Calculated properties

PET-OMat-S (machine-learned potential) gives C substituting for P (8-fold site) in Sr3Cd2P4 in C2/m (1 in 16) a substitution energy E_sub of 3.57 eV.
SCAN+rVV10 gives V substituting for Cr in C11b Cr2Al in I4/mmm (1 in 18) (remark: doubtful: it includes the strain energy of another functional's geometry) a substitution energy E_sub of -0.29 eV.
PET-OMat-S (machine-learned potential) gives a Mg-for-Ti substitution (Mg_Ti) in TiPdSi in Pnma (site fraction 1/8) a substitution energy E_sub of 1.06 eV.
r2SCAN+D3(BJ)-ATM predicts that a Bi-for-Se substitution (Bi_Se) in MgZn5S5Se in P3m1 (site fraction 1/4) has a substitution energy E_sub of 3.30 eV.
HSE predicts that Mg substituting for Al (next to 2 P and 2 Sb) in Ga6Al2P7Sb in P1 (1 in 4) has a substitution energy E_sub of 0.67 eV.
SOGGA predicts that a Rb-on-K substitution in KTe3O6F in R-3 (on 1 of 4 sublattice sites) has a substitution energy E_sub of 0.04 eV.
SevenNet-l3i5 (machine-learned potential) predicts that a N-for-O substitution (N_O) (next to 3 Ir) in TiIr3O8 in R-3 (site fraction 1/16) has a substitution energy E_sub of 2.62 eV.
r²SCAN gives a vanadium-for-Ge substitution in Ti5Ge3 in P6_3/mcm (site fraction 1/12) a substitution energy E_sub of 2.64 eV.
GGA-PBEsol predicts that a La-for-Hf substitution (La_Hf) in HfNi2Si2 in I4/mmm (site fraction 1/5) has a substitution energy E_sub of 0.56 eV.
PET-OMat-S (machine-learned potential) predicts that a Sn-for-Mg substitution (Sn_Mg) (next to 3 Ga, 2 Mg and 3 Zn) in Mg10Zn3Ga3 in P-62m (site fraction 1/20) has a substitution energy E_sub of 0.42 eV.
r2SCAN+D3(BJ)-ATM predicts that Li substituting for Mg (site 1 of 3) in Mg3MoO6 in R3 (1 in 21) has a substitution energy E_sub of 3.70 eV.
PET-OMat-S (machine-learned potential) gives a Ta-for-W substitution (Ta_W) (site 1 of 2) in MgW4Ir5 in P4/mmm (site fraction 1/16) a substitution energy E_sub of -0.58 eV.